the gas-phase dissociation Sn(CF3) → Sn + CF3 was studied in B2GP-PLYP-D3(BJ)//ωB97X-D3(BJ) (remark: not checked against measurements; an atom's spin-orbit lowering may be too small), where its BDE(0 K) equals 2.27 eV.
the gas-phase dissociation Me2S2 → CH3SSCH2 + H (parent molecule: dimethyl disulfide) was studied in PBE0-D3(BJ)//ωB97X-D3(BJ) (remark: not checked against measurements), where its BDE(0 K) equals 3.90 eV.
the gas-phase dissociation SiCl2(NMe2) → SiCl(NMe2) + Cl was studied in r²SCAN-D4//ωB97X-D3(BJ) (remark: not checked against measurements), where its BDE(0 K) equals 2.95 eV.
Within B2GP-PLYP-D3(BJ)//ωB97X-D3(BJ), the gas-phase dissociation iPr-fmd → (CH3)2CHNCHNC(CH3)2 + H (parent molecule: the neutral radical of the N,N'-diisopropylformamidinato ligand) (remark: not checked against measurements) is found to have a BDE(0 K) of 1.27 eV.
the gas-phase dissociation CuF(vtms) → Cu(vtms) + F (vtms: vinyltrimethylsilane) was studied in PBE0-D3(BJ)//ωB97X-D3(BJ) (remark: not checked against measurements), where its BDE(0 K) equals 5.60 eV.
Within PBE0-D3(BJ)//ωB97X-D3(BJ), the gas-phase dissociation SiF4(py) → SiF3(py) + F (py: pyridine) (remark: not checked against measurements) is found to have a BDE(0 K) of 5.45 eV.
OsO₂F₂ → OsOF₂ + O (gas phase) was studied in ωB97M-V//ωB97X-D3(BJ) (remark: not checked against measurements), where its BDE(0 K) equals 4.43 eV.
the gas-phase dissociation Al(OEt)3 → Al(OEt)2 + OEt was studied in ωB97M-V//ωB97X-D3(BJ) (remark: not checked against measurements; a structure keeps a stray imaginary mode), where its BDE(0 K) equals 4.94 eV.
the gas-phase dissociation BH2(NCO) → BH2 + NCO was studied in CCSD(T)//ωB97X-D3(BJ) (remark: not checked against measurements), where its BDE(0 K) equals 5.87 eV.
Within CCSD(T)//ωB97X-D3(BJ), SnHBr → SnH + Br (gas phase) (remark: not checked against measurements) is found to have a BDE(0 K) of 3.26 eV.
the gas-phase dissociation SnMeBr3 → SnBr3 + CH3 was studied in r²SCAN-D4//ωB97X-D3(BJ) (remark: not checked against measurements), where its BDE(0 K) equals 2.47 eV.
Within ωB97M-V//ωB97X-D3(BJ), the gas-phase dissociation 1-C4H8 → CH2CHCH2CH2 + H (parent molecule: 1-butene) (remark: not checked against measurements) is found to have a BDE(0 K) of 4.29 eV.
the gas-phase dissociation Nb(O)Me → NbO + CH3 was studied in r²SCAN-D4//ωB97X-D3(BJ) (remark: not checked against measurements), where its BDE(0 K) equals 2.45 eV.
Within B2GP-PLYP-D3(BJ)//ωB97X-D3(BJ), the gas-phase dissociation AlCl2(OH2) → AlCl(OH2) + Cl (remark: not checked against measurements) is found to have a BDE(0 K) of 3.49 eV.
Within B2GP-PLYP-D3(BJ)//ωB97X-D3(BJ), AsHBr → AsH + Br (gas phase) (remark: not checked against measurements) is found to have a BDE(0 K) of 2.57 eV.
Within B2GP-PLYP-D3(BJ)//ωB97X-D3(BJ), the gas-phase dissociation SeH(SiMe3) → Se(SiMe3) + H (remark: not checked against measurements) is found to have a BDE(0 K) of 3.19 eV.
the gas-phase dissociation MoO(OEt) → MoO + OEt was studied in r²SCAN-D4//ωB97X-D3(BJ) (remark: not checked against measurements; a structure keeps a stray imaginary mode), where its BDE(0 K) equals 4.36 eV.
Within B2GP-PLYP-D3(BJ)//ωB97X-D3(BJ), the gas-phase dissociation Ru(OH)2 → Ru(OH) + OH (remark: not checked against measurements) is found to have a BDE(0 K) of 4.00 eV.
the gas-phase dissociation SiMe2(NHMe) → SiMe2 + NHMe was studied in B2GP-PLYP-D3(BJ)//ωB97X-D3(BJ) (remark: not checked against measurements), where its BDE(0 K) equals 3.21 eV.
Within B2GP-PLYP-D3(BJ)//ωB97X-D3(BJ), the gas-phase dissociation 4-ClC6H4NH2 → C6H4Cl (SMILES Clc1cc[c]cc1) + NH2 (parent molecule: 4-chloroaniline) (remark: not checked against measurements) is found to have a BDE(0 K) of 4.45 eV.
Within ωB97M-V//ωB97X-D3(BJ), the gas-phase dissociation Ta(NtBu)F → Ta(NtBu) + F (remark: not checked against measurements; spin-contaminated) is found to have a BDE(0 K) of 6.14 eV.
Within r²SCAN-D4//ωB97X-D3(BJ), the gas-phase dissociation Cu(vtms) → Cu + SiMe3(vinyl) (vtms: vinyltrimethylsilane) (remark: not checked against measurements) is found to have a BDE(0 K) of 0.70 eV.
Within r²SCAN-D4//ωB97X-D3(BJ), the gas-phase dissociation ZrF4(PH3) → ZrF4 + PH3 (remark: not checked against measurements) is found to have a BDE(0 K) of 0.37 eV.
the gas-phase dissociation CuCp(N2) → CuCp + N2 was studied in ωB97M-V//ωB97X-D3(BJ) (remark: not checked against measurements), where its BDE(0 K) equals 0.93 eV.